Calculated properties

HISS run on V2Pd3 in I4/mmm, (110) surface, d_slab = 5.7 Å finished: electron work function = 4.3 eV
r2SCAN meta-GGA run on Ni6CoCu2In6 in R-3 finished: D_calc = 8.590 g/cm3, average nearest-neighbor distance = 2.505 angstrom, cell length a = 7.166 angstrom, c-axis length = 16.00 angstrom, average bond length from Cu to its 6 closest atoms = 2.518 angstrom, average bond length from Co to its 6 closest atoms = 2.463 angstrom
r²SCAN+D3(BJ) run on SbInSeTe2 in R3m, nanosheet, 1L finished: average nearest-neighbor distance = 2.923 angstrom, thickness between the outermost atoms = 6.787 angstrom, cell length a = 4.182 angstrom
r²SCAN+rVV10 run on Zr4Co7Ge3Si3 in R3m, neutral V_Co (12-fold site), 34-atom host supercell (remark: doubtful: the average over energy may be far from the value at the Fermi level itself, and can even change the other way) finished: electronic density of states near the Fermi level (within about 0.4 eV) = 0.474 states/eV per atom
optPBE-vdW run on Ga4AlP3Sb2 in Cm, (010) surface, d_slab = 8.1 Å finished: conduction band minimum below the vacuum level = 4.2 eV
optB88-vdW run on MnCu4ZnAl2 in P4/mmm, neutral V_Cu, 32-atom host supercell finished: electronic density of states near the Fermi level (within about 0.4 eV) = 0.388 states/eV per atom, DOS spin polarization near EF = -19.15 %, total magnetization of the cell = 12.46 Bohr magnetons, largest atomic spin magnetic moment = 3.235 Bohr magnetons
MGGAC run on CrPd5Te in P4/mmm (remark: not the ground state) finished: electronic density of states near the Fermi level (within about 0.4 eV) = 0.682 states/eV per atom, DOS spin polarization near EF = 55.90 %, largest atomic spin magnetic moment = 3.696 Bohr magnetons
DFT (PBEsol) run on Ti4AgIn3 in I4/mmm, neutral In_Ti, 32-atom host supercell finished: electronic density of states near the Fermi level (within about 0.4 eV) = 0.974 states/eV per atom
HSE12 run on Ba2Zn, (110) slab, thickness ≈ 12 Å, Sr substituted for the outermost Ba finished: electronic density of states near the Fermi level (within about 0.2 eV) = 0.751 states/eV per atom
LAK run on Pt3Sn4 in R-3m, neutral V_Sn (6-fold site), 28-atom host supercell finished: electronic density of states near the Fermi level (within about 0.4 eV) = 0.328 states/eV per atom
DFT-LDA run on BaZnGa in Pnma (remark: doubtful: it includes the strain energy of another functional's geometry) finished: formation energy from the elements = -0.3 eV per atom
MS-PBEl run on In3PSb2 in P-3m1, neutral P_Sb, vs. pure elements, 24 atoms/cell (remark: doubtful: it includes the strain energy of another functional's geometry) finished: E_f = 0.3 eV